Calculated properties

formula, space group, case, functional, remark, isotropic ¹⁷⁷Hf hyperfine coupling a [MHz], axial ¹⁷⁷Hf hyperfine coupling b (A∥ = a + 2b) [MHz]
ferroelectric orthorhombic hafnium oxide, -, "Ti substituting for Hf, charge -1, spin 1/2, about C1 symmetry, nucleus: Hf with 7 O at 2.05 to 2.29 Å, 3.37 Å from the atom with the most spin", HSE06 hybrid DFT, hardly checked against measurements for such a metal; the electron may be partly the host's own; the isotropic part lacks core polarization, 7.26, -0.20
ordered Hf0.5Zr0.5O2, Pc, "Si substituting for Hf neighboring H in an interstitial position, polar orthorhombic phase, Hf and Zr in alternate (001) planes, charge 0, spin 1/2, about C1 symmetry, nucleus: Hf with 7 O at 2.09 to 2.28 Å, 3.17 Å from the atom with the most spin", DD-PBE0 on HSE06 geometries, this charge is never the stable one; the isotropic part lacks core polarization, 5.07, 0.54
hafnon (hafnium silicate), -, "P substituting for Si neighboring a Hf vacancy, charge 0, spin 1/2, about C1 symmetry, nucleus: Hf with 8 O at 2.10 to 2.27 Å, 4.55 Å from the atom with the most spin", r2SCAN on HSE06 geometries, this charge is never the stable one; the isotropic part lacks core polarization, -1.48, -0.05
baddeleyite (zirconia), -, "Hf substituting for Zr neighboring Si substituting for Zr, charge -1, spin 1/2, about C1 symmetry, nucleus: Hf with 7 O at 2.04 to 2.26 Å, part of the defect, 3.45 Å from the atom with the most spin", PBEsol on HSE06 geometries, the isotropic part lacks core polarization, 15.4, 1.02